Calculated properties

Q: What does r2SCAN+D3(BJ) give for WPtTe4 (P21/m)?
A: The Pt–neighbour distance averaged over the 8 closest atoms is 2.936 Å.

Q: What does PBEsol give for MnFeTa2O8 (Cm)?
A: The volume per atom is 12.5 Å³/atom.